First-principles data

[DFT (PBEsol)] in-plane Ru diffusion along the coincidence interface between Rh(111) and Si-terminated 3C-SiC(111), domain-matched at 4:3 surface unit cells, 30° twist, SiC carrying strains of 0.7% and 0.7% (remark: the same calculation in r2SCAN missed its lab check; an idealized interface): energy of the substitutional Ru above the most stable state of Ru there = 0.00 eV, energy of the pair of substitutional Ru and a vacancy on Rh sites above the most stable state of Ru there = 1.66 eV